Simulation summary

| Crystal | Case | Functional | Remark | Result |
|---|---|---|---|---|
| amorphous Ga-Zn-O with Ga:Zn = 5:1 | O atom (neighbours Ga at 1.81 Å (which has 3 O), Ga at 1.88 Å (4 O), Ga at 1.97 Å (5 O); 1.94 Å from the defect) at an O vacancy (charge +1; the missing O was bonded to 3 Ga; nearest metals Ga at 1.7 Å, Ga at 1.7 Å, Ga at 1.9 Å, Ga at 3.2 Å and Zn at 3.3 Å) | LAK on r2SCAN geometries | a learned potential made the glass; this form is never the stable one in HSE06 | s-channel spin population in the atom's projector augmented-wave sphere 0.005 electrons; spin-up minus spin-down p occupancy of the atom's PAW sphere 0.081 electrons |
| amorphous In-Ga oxide (In:Ga = 1:5) | O atom (neighbours Ga at 1.84 Å (which has 4 O), Ga at 1.89 Å (3 O), Ga at 2.13 Å (4 O); 2.36 Å from the defect) at an O vacancy holding one H (charge 0; as H on metal; the missing O was bonded to 3 Ga; nearest metals Ga at 1.6 Å, Ga at 1.9 Å, Ga at 2.3 Å, Ga at 3.4 Å and Ga at 3.6 Å) | HSE06 on r2SCAN geometries | a learned potential made the glass; this form is never the stable one in HSE06 | s-channel spin population in the atom's projector augmented-wave sphere 0.005 electrons; spin-up minus spin-down p occupancy of the atom's PAW sphere 0.055 electrons |
| a-In–Ga–Zn–O with cation ratio In:Ga:Zn = 1:1:2 | In atom (neighbours O at 2.08, 2.12, 2.12 and 2.18 Å; nearest metal Zn at 2.81 Å; 1.96 Å from the defect) with the most spin in its sphere at an O vacancy (charge +1; the missing O was bonded to 3 In and 1 Zn; nearest metals In at 2.0 Å, Zn at 2.0 Å, In at 2.4 Å, In at 2.8 Å and Zn at 3.7 Å) | r2SCAN | a learned potential made the glass; this form is never the stable one in HSE06 | s-channel spin population in the atom's projector augmented-wave sphere 0.074 electrons; spin-up minus spin-down p occupancy of the atom's PAW sphere 0.052 electrons; net spin of d character in the atom's projector augmented-wave sphere 0.009 electrons |
| amorphous In-Ga-Zn oxide (In:Ga:Zn = 2:1:3) | Ga atom (neighbours O at 1.85, 1.86 and 1.91 Å; nearest metal Zn at 3.07 Å; 1.67 Å from the defect) with the most spin in its sphere at an O vacancy (charge +1; the missing O was bonded to 1 Ga and 2 Zn; nearest metals Ga at 1.7 Å, Zn at 2.0 Å, Zn at 2.1 Å, Zn at 3.0 Å and Ga at 3.5 Å) | LAK on r2SCAN geometries | a learned potential made the glass; this form is never the stable one in HSE06 | s-channel spin population in the atom's projector augmented-wave sphere 0.107 electrons; spin-up minus spin-down p occupancy of the atom's PAW sphere 0.104 electrons; net spin of d character in the atom's projector augmented-wave sphere 0.002 electrons |